Simulation summary

PBEsol run on Ga2AlP2N (P3m1, #156), -0.5% biaxial strain in the (11-20) plane finished: energy relative to the unstrained cell = 0.546 meV/atom, mean in-plane stress, positive in tension = -0.967 GPa
GFN1-xTB (tight binding) run on SnSi2Ge3 (Imm2, #44), -1% uniaxial strain along [001] finished: energy relative to the unstrained cell = 0.489 meV/atom, uniaxial stress, positive in tension = -0.635 GPa
PBE run on Rb3Cl2Br (P-6m2, #187), +2.4% uniaxial strain along [0001] finished: energy relative to the unstrained cell = 1.674 meV/atom, uniaxial stress, positive in tension = 0.610 GPa
PET-MAD-S 1.6+D3(BJ) (machine-learned potential) run on ZrSi3O8 (Fmm2, #42), -1% uniaxial strain along [001] finished: energy relative to the unstrained cell = 0.353 meV/atom, uniaxial stress, positive in tension = -0.577 GPa
PET-OMat-S (machine-learned potential) run on Fe2PtPdNi4 (Amm2), -1.5% uniaxial strain along [001], other dimensions held finished: energy relative to the unstrained cell = 2.081 meV/atom, uniaxial stress, positive in tension = -3.563 GPa
EAM (force field) run on Ti4Co5Ni (P4/mmm), +0.8% uniaxial strain along [100] finished: energy relative to the unstrained cell = 0.077 meV/atom, uniaxial stress, positive in tension = 0.229 GPa
r2SCAN run on zinc-blende GaBi (F-43m), +1.6% uniaxial strain along [001] finished: energy relative to the unstrained cell = 1.052 meV/atom, uniaxial stress, positive in tension = 0.679 GPa
PBEsol run on MgZnGeO4 (Imma), -2% uniaxial strain along [100] finished: energy relative to the unstrained cell = 3.324 meV/atom, uniaxial stress, positive in tension = -4.936 GPa
PBEsol run on wurtzite MgTe (P63mc), +1.5% biaxial strain in the (10-10) plane finished: energy relative to the unstrained cell = 2.305 meV/atom, mean in-plane stress, positive in tension = 0.751 GPa
PET-MAD-S 1.6 (machine-learned potential) run on HfNb2Mo3N6 (P3m1, #156), +3% uniaxial strain along [1-100], other dimensions held finished: energy relative to the unstrained cell = 12.95 meV/atom, uniaxial stress, positive in tension = 12.72 GPa
PBEsol run on ScInAl2O6 (R3, #146), -2% biaxial strain in the (10-10) plane finished: energy relative to the unstrained cell = 8.465 meV/atom, mean in-plane stress, positive in tension = -6.548 GPa
rigid-ion Morse (force field) run on MgZnO2 (P3m1), -2% biaxial strain in the (10-10) plane finished: energy relative to the unstrained cell = 8.880 meV/atom, mean in-plane stress, positive in tension = -7.917 GPa
PET-OMat-S (machine-learned potential) run on L21 FeCo2In, +1.5% biaxial strain in the (001) plane finished: energy relative to the unstrained cell = 2.770 meV/atom, mean in-plane stress, positive in tension = 2.263 GPa
PBE run on Ge3Si (R-3m, #166), +3% shear strain between [11-20] and [1-100] finished: energy relative to the unstrained cell = 3.511 meV/atom, shear stress = 1.635 GPa
rigid-ion Morse (force field) run on ZrTiO4 (I-4m2, #119), -1.2% uniaxial strain along [110] finished: energy relative to the unstrained cell = 1.135 meV/atom, uniaxial stress, positive in tension = -2.331 GPa
r2SCAN run on Pb2HfTiO6 (Fm-3m, #225), +2% biaxial strain in the (001) plane, other dimensions held (remark: doubtful) finished: energy relative to the unstrained cell = 12.96 meV/atom
PET-OMat-S (machine-learned potential) run on Zr5C2N3 (R-3m), +1.5% shear strain between [11-20] and [1-100] finished: energy relative to the unstrained cell = 1.257 meV/atom, shear stress = 2.151 GPa
GFN1-xTB (tight binding) run on W3MoS8 (P-6m2, #187), -1.5% biaxial strain in the (0001) plane finished: energy relative to the unstrained cell = 5.594 meV/atom, mean in-plane stress, positive in tension = -3.589 GPa
PET-MAD-S 1.6 (machine-learned potential) run on C, 2D form, +1.5% uniaxial strain along a shortest lattice vector finished: energy relative to the unstrained cell = 5.261 meV/atom, uniaxial stress, positive in tension = 4.256 N/m
MACE-MPA-0 (machine-learned potential) run on Cd2PtZn (P4/mmm), -3.6% biaxial strain in the (001) plane, other dimensions held finished: energy relative to the unstrained cell = 25.77 meV/atom, mean in-plane stress, positive in tension = -6.967 GPa
PBE+D3(BJ) run on BiSbTe3 (R3m, #160), -1.5% uniaxial strain along [11-20] finished: energy relative to the unstrained cell = 1.289 meV/atom, uniaxial stress, positive in tension = -0.776 GPa
PET-OMat-S (machine-learned potential) run on Zn2SeTe (P3m1, #156), +0.75% biaxial strain in the (11-20) plane finished: energy relative to the unstrained cell = 0.816 meV/atom, mean in-plane stress, positive in tension = 0.653 GPa
MACE-MPA-0 (machine-learned potential) run on fluorite-type BaCl2, +1% uniaxial strain along [001] finished: energy relative to the unstrained cell = 0.413 meV/atom, uniaxial stress, positive in tension = 0.387 GPa
PBEsol run on SiC (Amm2), +2% biaxial strain in the (001) plane finished: energy relative to the unstrained cell = 9.912 meV/atom, mean in-plane stress, positive in tension = 7.168 GPa
PBEsol run on SiO2 (P1, #1), -3.6% biaxial strain in the (001) plane finished: energy relative to the unstrained cell = 11.13 meV/atom, mean in-plane stress, positive in tension = -2.458 GPa
r2SCAN run on Co2ZrSi2 (I4/mmm, #139), +3% biaxial strain in the (001) plane (remark: doubtful: it includes the strain energy of another functional's geometry) finished: energy relative to the unstrained cell = 19.41 meV/atom
Stillinger-Weber (force field) run on zinc-blende ZnSe (F-43m), -1% biaxial strain in the (111) plane finished: energy relative to the unstrained cell = 1.553 meV/atom, mean in-plane stress, positive in tension = -1.098 GPa
PET-OMat-S+D3(BJ) (machine-learned potential) run on trigonal Te (P3_221, #154), -1.5% biaxial strain in the (0001) plane finished: energy relative to the unstrained cell = 0.339 meV/atom, mean in-plane stress, positive in tension = -0.118 GPa
MEAM (force field) run on wurtzite AlN (P63mc), -1.6% biaxial strain in the (0001) plane finished: energy relative to the unstrained cell = 6.263 meV/atom, mean in-plane stress, positive in tension = -6.143 GPa
HSE03 run on NaMnO2 (P-1, #2), +0.5% uniaxial strain along [001] (remark: doubtful: it includes the strain energy of another functional's geometry) finished: energy relative to the unstrained cell = 0.534 meV/atom
PET-OMat-S (machine-learned potential) run on Hg6SeTe5 (P3m1, #156), +1.2% shear strain between [1-100] and [0001] finished: energy relative to the unstrained cell = 0.192 meV/atom, shear stress = 0.148 GPa
MACE-MPA-0 (machine-learned potential) run on Na2ZnSiO4 (Pc, #7), +2.4% biaxial strain in the (001) plane finished: energy relative to the unstrained cell = 4.049 meV/atom, mean in-plane stress, positive in tension = 2.092 GPa